Simulation summary

transition-state theory on HSE06-D3(BJ)//r2SCAN+rVV10 predicts that the reaction O-H* + Si(nBu)(OH)3 → O-Si(nBu)(OH)2* + H2O (Si(nBu)(OH)3 = butyltrihydroxysilane) on model SiOCH: methylated a-SiO2, 2.8 Si-CH3 nm⁻², 1.4 OH nm⁻² (1.45 nm² cell, gas at 10 Pa) (remark: r2SCAN+rVV10 missed its lab check on sticking probabilities; one patch of a glass that a learned potential made; the slab may have a lower form; with estimated vibrations) has a log₁₀ of the net reaction rate per surface site (s⁻¹) at 150 °C, side reactions ignored of -6.7, a log₁₀ of the net reaction rate per surface site (s⁻¹) at 250 °C, side reactions ignored of -6.1, a log₁₀ of the net reaction rate per surface site (s⁻¹) at 350 °C, side reactions ignored of -5.6 and a log₁₀ of the net reaction rate per surface site (s⁻¹) at 450 °C, side reactions ignored of -5.2.

transition-state theory on r2SCAN+rVV10 predicts that the reaction C4H9S* → C4H9* + S* at a full inhibitor layer of butanethiol (bound by BuSH → C4H9S* + ½ H2; 6.1 per nm²) on pristine Cu(111) (1.48 nm² cell) (remark: this method missed its lab check on layers' densities and losses; the product can fall back, so it assumes a further step that takes 1 s; the products may lie far above their lowest places) has a log₁₀ of the net reaction rate per surface site (s⁻¹) at 150 °C, side reactions ignored of -16.6, a log₁₀ of the net reaction rate per surface site (s⁻¹) at 250 °C, side reactions ignored of -13.4, a log₁₀ of the net reaction rate per surface site (s⁻¹) at 350 °C, side reactions ignored of -11.3 and a log₁₀ of the net reaction rate per surface site (s⁻¹) at 450 °C, side reactions ignored of -9.7.

transition-state theory on rev-vdW-DF2//r2SCAN+rVV10 gives the reaction MeSO3H → CH3SO3* + H* (MeSO3H = methanesulfonic acid) on amorphous Si3N4 with 4.3×10¹⁴ cm⁻² NH2 and 4.3×10¹⁴ cm⁻² NH (1.16 nm² cell, gas at 10 Pa) (remark: this method missed its lab check on sticking probabilities; its edge-sharing tetrahedra may be unusually reactive; no saddle was found; one patch of a glass that a learned potential made; the product can fall back, so it assumes a further step that takes 1 s; the slab has a lower form) a log₁₀ of the net reaction rate per surface site (s⁻¹) at 150 °C, side reactions ignored of 4.4, a log₁₀ of the net reaction rate per surface site (s⁻¹) at 250 °C, side reactions ignored of 2.5, a log₁₀ of the net reaction rate per surface site (s⁻¹) at 350 °C, side reactions ignored of -0.1 and a log₁₀ of the net reaction rate per surface site (s⁻¹) at 450 °C, side reactions ignored of -2.0.

transition-state theory on r2SCAN+rVV10 gives the reaction Hf(OtBu)4 → Hf(OtBu)3* + OtBu* (Hf(OtBu)4 = tetrakis(tert-butoxo)hafnium) at a full inhibitor layer of acetic acid (bound by AcOH → C2H3O2* + ½ H2; 7.4 per nm²), less one molecule per cell, on pristine W(110) (1.48 nm² cell, gas at 10 Pa) (remark: not checked against measurements; from a constrained structure, not a true saddle; the final products' energy is unknown; the inhibitors move aside, over an unknown barrier; with estimated vibrations) a log₁₀ of the net reaction rate per surface site (s⁻¹) at 150 °C, side reactions ignored of -63.3, a log₁₀ of the net reaction rate per surface site (s⁻¹) at 250 °C, side reactions ignored of -52.6 and a log₁₀ of the net reaction rate per surface site (s⁻¹) at 350 °C, side reactions ignored of -45.3.

transition-state theory on optB88-vdW//r2SCAN+rVV10 predicts that the reaction O-H* + GeCl4 → O-GeCl3* + HCl on amorphous Al2O3 with 7.2 OH per nm² (1.11 nm² cell, gas at 10 Pa) (remark: r2SCAN+rVV10 missed its lab check on sticking probabilities; includes a surface proton's move; one patch of a glass that a learned potential made; the slab has a lower form) has a log₁₀ of the net reaction rate per surface site (s⁻¹) at 150 °C, side reactions ignored of 4.2, a log₁₀ of the net reaction rate per surface site (s⁻¹) at 250 °C, side reactions ignored of 4.2, a log₁₀ of the net reaction rate per surface site (s⁻¹) at 350 °C, side reactions ignored of 4.0 and a log₁₀ of the net reaction rate per surface site (s⁻¹) at 450 °C, side reactions ignored of 3.7.

transition-state theory on rev-vdW-DF2//r2SCAN+rVV10 predicts that the reaction Ru(EtCp)(dmpd) → C14H19Ru* + H* (by C-H scission; Ru(EtCp)(dmpd) = (2,4-dimethylpentadienyl)(ethylcyclopentadienyl)ruthenium) at a full inhibitor layer of acetylacetone (enol) (bound by Hacac → C5H7O2* + ½ H2; 2.5 per nm²) on pristine Ru(0001) (1.57 nm² cell, gas at 10 Pa) (remark: not checked against measurements; assumes that the H is carried off; the inhibitors move aside, over an unknown barrier; with estimated vibrations) has a log₁₀ of the net reaction rate per surface site (s⁻¹) at 150 °C, side reactions ignored of -8.8, a log₁₀ of the net reaction rate per surface site (s⁻¹) at 250 °C, side reactions ignored of -7.3 and a log₁₀ of the net reaction rate per surface site (s⁻¹) at 350 °C, side reactions ignored of -6.3.

transition-state theory on HSE06-D3(BJ)//r2SCAN+rVV10 gives the reaction O-[C6H15Si]* + HfCp(NMe2)3 → O-Hf(C5H5)(NMe2)2* + [C6H15Si]NMe2 (HfCp(NMe2)3 = (cyclopentadienyl)tris(dimethylamido)hafnium) at a full inhibitor layer of butyl(dimethylamino)dimethylsilane (bound by SiMe2(nBu)(NMe2) + H* → SiC6H15* + C2H7N; 2.5 per nm²) on non-crystalline HfO2 with 6.7 surface OH groups per square nanometer (1.19 nm² cell, gas at 10 Pa) (remark: not checked against measurements; from a constrained structure, not a true saddle; one patch of a glass that a learned potential made; the final products' energy is unknown; with estimated vibrations) a log₁₀ of the net reaction rate per surface site (s⁻¹) at 150 °C, side reactions ignored of -52.0, a log₁₀ of the net reaction rate per surface site (s⁻¹) at 250 °C, side reactions ignored of -43.4 and a log₁₀ of the net reaction rate per surface site (s⁻¹) at 350 °C, side reactions ignored of -37.6.

transition-state theory on optB88-vdW//r2SCAN+rVV10 predicts that the reaction Si(nBu)(OH)3 → Si(nBu)(OH)2* + OH* (Si(nBu)(OH)3 = butyltrihydroxysilane) on bare TiN(100) (1.16 nm² cell, gas at 10 Pa) (remark: r2SCAN+rVV10 missed its lab check on sticking probabilities; the product can fall back, so it assumes a further step that takes 1 s; with estimated vibrations) has a log₁₀ of the net reaction rate per surface site (s⁻¹) at 150 °C, side reactions ignored of -3.4, a log₁₀ of the net reaction rate per surface site (s⁻¹) at 250 °C, side reactions ignored of -2.6, a log₁₀ of the net reaction rate per surface site (s⁻¹) at 350 °C, side reactions ignored of -4.3 and a log₁₀ of the net reaction rate per surface site (s⁻¹) at 450 °C, side reactions ignored of -5.9.

transition-state theory on rev-vdW-DF2//r2SCAN+rVV10 gives the reaction AlEt3 → AlEt2* + Et* (AlEt3 = triethylaluminium) at a full inhibitor layer of aniline (bound by aniline → C6H6N* + ½ H2; 2.6 per nm²), less one molecule per cell, on bare Mo(110) (1.54 nm² cell, gas at 10 Pa) (remark: not checked against measurements; an unconfirmed saddle; the product can fall back, so it assumes a further step that takes 1 s; with estimated vibrations) a log₁₀ of the net reaction rate per surface site (s⁻¹) at 150 °C, side reactions ignored of -0.7, a log₁₀ of the net reaction rate per surface site (s⁻¹) at 250 °C, side reactions ignored of -0.5 and a log₁₀ of the net reaction rate per surface site (s⁻¹) at 350 °C, side reactions ignored of -0.7.

transition-state theory on rev-vdW-DF2//r2SCAN+rVV10 gives the reaction O-H* + Ru(EtCp)2 → O-Ru(EtCp)* + EtCpH (Ru(EtCp)2 = bis(ethylcyclopentadienyl)ruthenium) at a full inhibitor layer of (dimethylamino)trimethylsilane (bound by SiMe3(NMe2) + H* → SiC3H9* + C2H7N; 3.4 per nm²), less one molecule per cell, on Si(100)(2×1) saturated with one OH/H pair per dimer (all OH on one side of the row) (1.18 nm² cell, gas at 10 Pa) (remark: not checked against measurements; a higher saddle may lie on the way; a spectator ligand has slipped on or left its metal; an unconfirmed saddle; the separated products may be too high; with estimated vibrations) a log₁₀ of the net reaction rate per surface site (s⁻¹) at 150 °C, side reactions ignored of -38.2, a log₁₀ of the net reaction rate per surface site (s⁻¹) at 250 °C, side reactions ignored of -31.5 and a log₁₀ of the net reaction rate per surface site (s⁻¹) at 350 °C, side reactions ignored of -27.0.